DFT results

Q: What does TM give for intermetallic TiAu<sub>8</sub> (I4/mmm)?
A: The density of states within about 0.4 eV of the Fermi energy is 0.687 states/eV per atom.

Q: What does DFT-LDA give for intermetallic RbNaTlBi (R3m) (remark: doubtful: it includes the strain energy of another functional's geometry)?
A: The formation energy from the elements is -0.3 eV atom⁻¹.

Q: What does BLYP give for Cu substituting for W (4-fold site) in La2W3O12 (C2/c) (1 in 6)?
A: The total spin magnetic moment of the cell is 1 μ_B and the largest single-site spin moment (m<sub>max</sub>) is 0.524 μ_B.

Q: What does r2SCAN+rVV10 give for a (110)-oriented surface of francium nickel chloride Fr<sub>2</sub>NiCl<sub>6</sub> (Fm-3m) (3.6 Å thick layer)?
A: The calculated smallest direct gap is 1.236 eV.

Task: estimate the r2SCAN+rVV10 result for the S<sub>Se</sub> defect in MgO<sub>4</sub>Se (I-4) (1 of 8 replaced) (remark: doubtful: it includes the strain energy of another functional's geometry).
Answer: ΔE<sub>sub</sub> -3.6 eV

Task: estimate the mBEEF result for Br<sub>3</sub>CaCd<sub>2</sub>Sb (P4/mmm).
Answer: spectral reflectance at 589 nm 22.56 %, real part of the complex refractive index at 589 nm 2.508, extinction coefficient at 589 nm 0.805, real part of the complex refractive index at 193 nm 1.602 and extinction coefficient at 193 nm 1.152

Q: What does HSE06+D3 give for a free-standing 2D crystal of BrHIY (P-3m1) (layer number N = 1)?
A: The calculated smallest direct gap is 4.469 eV and the directional harmonic mean hole mass ⟨1/m<sub>h</sub>*⟩⁻¹ is 3.751 mₑ.

Task: estimate the r2SCAN+D4 result for the Li<sub>Al</sub> defect in NiAs-type AlP (P6<sub>3</sub>/mmc) (1 of 18 replaced).
Answer: density of states within about 0.4 eV of the Fermi energy 0.274 states/eV per atom

Q: What does HSE06 hybrid DFT give for a neutral P vacancy (site 3 of 4) in HfZr3P4 (P3m1) (32-atom cell)?
A: The density of states within about 0.4 eV of the Fermi energy is 0.326 states/eV per atom.

Task: estimate the DFT (PBEsol) result for a neutral Ba interstitial in Ba2Pt6GaAs (R-3m) (30-atom cell).
Answer: density of states within about 0.4 eV of the Fermi energy 0.349 states/eV per atom

Task: estimate the PET-OMat-S (machine-learned potential) result for intermetallic Mg<sub>3</sub>YZn<sub>3</sub> (0001) (P6<sub>3</sub>/m) (9.1 Å thick layer).
Answer: γ<sub>surf</sub> 0.8 J m-2

Task: estimate the r2SCAN+rVV10 result for the Re<sub>Al</sub> defect (4-fold site) in brownmillerite Al<sub>2</sub>Ca<sub>2</sub>O<sub>5</sub> (1 of 8 replaced).
Answer: total spin magnetic moment of the cell 2 μ_B and largest single-site spin moment (m<sub>max</sub>) 0.898 μ_B

Task: estimate the DFT (PBEsol) result for intermetallic LaRhGa (11-20) (P6<sub>3</sub>/mmc) (8.7 Å thick layer).
Answer: density of states within about 0.2 eV of the Fermi energy 0.732 states/eV per atom

Task: estimate the r2SCAN meta-GGA result for a neutral Ag vacancy in ZrNi4Ag (F-43m) (24-atom cell).
Answer: mean radial shift ⟨Δr⟩ of the defect's first neighbours (negative if inward) -0.024 Å and largest atomic shift in the host crystal 0.116 Å

Q: What does MS-B86bl give for Ag substituting for Pt in Mg4PtSi2 (R-3m) (1 in 4)?
A: The density of states within about 0.4 eV of the Fermi energy is 0.318 states/eV per atom.

Q: What does DFT (PBEsol) give for the Ga<sub>Ni</sub> defect in hafnium nickel silicide HfNi<sub>2</sub>Si<sub>2</sub> (I4/mmm) (1 of 10 replaced)?
A: The density of states within about 0.4 eV of the Fermi energy is 0.436 states/eV per atom.